{"compound": "β-Si3N4", "space_group": "P63/m", "system": "Hf on Si's site next to P on Si's site, charge 0, spin 1/2, about C1 symmetry, nucleus: P with 4 N at 1.57 to 1.67 Å, part of the defect, 3.07 Å from the atom with the most spin", "method": "DFT-HSE06", "remark": "this charge is never the stable one; the isotropic part lacks core polarization", "³¹P principal hyperfine coupling constant (smallest in magnitude) [MHz]": 268, "median-magnitude eigenvalue of A(³¹P) [MHz]": 269, "³¹P principal hyperfine coupling constant (largest in magnitude) [MHz]": 304}
{"compound": "gallium phosphide (GaP)", "system": "P antisite on the Ga site, charge -1, spin 1/2, about C3v symmetry, nucleus: P with 3 Ga at 2.32 Å, 3.2 Å from the atom with the most spin", "method": "DFT-HSE06", "remark": "the isotropic part lacks core polarization", "³¹P principal hyperfine coupling constant (smallest in magnitude) [MHz]": 24.6, "median-magnitude eigenvalue of A(³¹P) [MHz]": 24.6, "³¹P principal hyperfine coupling constant (largest in magnitude) [MHz]": 38.0}
{"compound": "sinoite (disilicon dinitride oxide)", "system": "Si-site B paired with Si-site P, charge +1, spin 1/2, about C1 symmetry, nucleus: P with 1 O at 1.56 Å and 3 N at 1.63 to 1.66 Å, part of the defect, 4.17 Å from the atom with the most spin", "method": "DFT-HSE06", "remark": "not fully relaxed; the isotropic part lacks core polarization", "³¹P principal hyperfine coupling constant (smallest in magnitude) [MHz]": 3.30, "median-magnitude eigenvalue of A(³¹P) [MHz]": 3.49, "³¹P principal hyperfine coupling constant (largest in magnitude) [MHz]": 5.87}
{"compound": "indium phosphide (InP)", "system": "P-site Se paired with a P monovacancy, charge +1, spin 1/2, about C1 symmetry, nucleus: P with 4 In at 2.55 to 2.56 Å, 2.56 Å from the atom with the most spin", "method": "DFT-HSE06", "remark": "this charge is never the stable one; the isotropic part lacks core polarization", "³¹P principal hyperfine coupling constant (smallest in magnitude) [MHz]": 88.8, "median-magnitude eigenvalue of A(³¹P) [MHz]": 90.2, "³¹P principal hyperfine coupling constant (largest in magnitude) [MHz]": 137}